First-principles data

HSE06 predicts that the (010) ordered Cd0.5Zn0.5O surface (Cmc2_1) (slab thickness = 6.3 Å) has a calculated E_g (direct) of 1.639 eV. PBEsol predicts that Al13Ge2P10Sb5 (C2) (far configuration) has a pair binding energy (negative = bound) of -0.185 eV. PBEsol predicts that neutral Ta_Ir in Ta4IrC2 (Cmcm) (42-atom supercell) has a density of electronic states g(E) within roughly 0.4 eV on either side of the Fermi level of 0.458 states/eV per atom. HSE06 gives Co3Pd2 (P3m1) an E_f of -0.19 eV per atom. r²SCAN predicts that the (110) surface of Ta5VMo4 (P4/mmm) (9.0 Å film) has a surface energy σ of 2.77 J/m2. r²SCAN predicts that Ta4GaB (P4/mcc) has a V/N of 15.2 Å³/atom. PBEsol gives neutral v_F (2-fold site) in CsPb2F5 (I4/mmm) (32-atom supercell) a net spin magnetisation per cell of 1 μB. r²SCAN+SOC predicts that a neutral Ba vacancy in BaAg2InSe4 (I-42m) (32-atom cell, from the pure elements) (remark: doubtful: it includes the strain energy of another functional's geometry) has an energy of formation of 6.69 eV. r²SCAN gives In4AlP4Sb (Imm2) a length of lattice vector a of 4.204 Å, a lattice parameter b of 4.204 Å and a c lattice constant of 29.70 Å. HSE06 gives Fe5Pt2PdNi2 (P4/mmm) (remark: doubtful: it includes the strain energy of another functional's geometry) an E_f of -0.30 eV per atom. optB88-vdW predicts that Ta8Nb2C7S (C2/m) (mid pair) (remark: doubtful: it includes the strain energy of another functional's geometry) has a pair binding energy (negative = bound) of 0.133 eV. HSE12s gives neutral Cs_i in Cs2PdAuO4 (Amm2) (32-atom supercell) a density of electronic states g(E) within roughly 0.4 eV on either side of the Fermi level of 0.365 states/eV per atom. r²SCAN+rVV10 predicts that a two-dimensional crystal of cobalt(II) telluride (P4/nmm) (2-layer) has a density of electronic states g(E) within roughly 0.2 eV on either side of the Fermi level of 0.937 states/eV per atom. r²SCAN predicts that the (110) surface of BaSn2Te3 (Pmc21) (4.1 Å film) has a surface energy σ of 0.23 J/m2. PBEsol gives the (100) surface of Ba2Sr6Ca (C2/m) (6.2 Å film) (remark: doubtful) a density of electronic states g(E) within roughly 0.2 eV on either side of the Fermi level of 2.011 states/eV per atom. r²SCAN+SOC gives the (100) Sr2Cu2Zn surface (Immm) (slab thickness = 6.3 Å) a density of electronic states g(E) within roughly 0.2 eV on either side of the Fermi level of 0.635 states/eV per atom. AM05 predicts that the (010) MgInBr3 surface (Pnma) (slab thickness = 5.9 Å) has an electron affinity of 2.55 eV. r²SCAN predicts that Sr substituting for Ba (9-fold site) in Ba5Al5P (P-6m2) (1 in 15) has a density of electronic states g(E) within roughly 0.4 eV on either side of the Fermi level of 0.356 states/eV per atom. PBEsol gives Au6In2Sn (C2/m) an E_f of -0.12 eV per atom. r²SCAN predicts that neutral Pt_Hf (next to 1 S and 5 Se) in a sheet of Hf2Pt3S7Se3 (30-atom cell, μ_i = μ_i(pure element)) (remark: doubtful: it includes the strain energy of another functional's geometry) has an energy of formation of 3.64 eV. PBEsol predicts that LiCaSb (Pnma) has a calculated band gap of 0.51 eV. evGW@r²SCAN gives InAl3P2As2 (P3m1) a calculated maximum bandgap in the neighbourhood of the Fermi energy of 2.252 eV and a calculated HOMO-LUMO gap of 2.252 eV. PBEsol gives Ge3Sn2Pb3 (Fmm2) a density of electronic states g(E) within roughly 0.4 eV on either side of the Fermi level of 0.191 states/eV per atom. r²SCAN predicts that neutral v_Au (site 4 of 4) in Pd2Au8Al (P-1) (33-atom supercell) has an average outward displacement of the defect's nearest neighbors of -0.069 Å and a maximum change in position of a host atom of 0.164 Å.